Computed values

Task: estimate the DFT (PBEsol) result for hexagonal CuInBi (space group P6₃mc, hexagonal).
Answer: softest optical mode frequency at q = 0 (negative if unstable) 40.95 1/cm

Q: What does DFT (PBEsol) give for AgNaSn2Cl6 (space group R3)?
A: The softest optical mode frequency at q = 0 (negative if unstable) is 39.81 1/cm, the mean high-frequency relative permittivity is 4.164, the mean long-wavelength refractive index is 2.041 and the optical birefringence (extraordinary minus ordinary) is -0.040.